Computed values

Ti₈C₃N [No. 21]
functional: AM05
remark: doubtful: it includes the strain energy of another functional's geometry
energy of mixing from Ti2N and Ti2C in the I41/amd structure: -5.330 meV/atom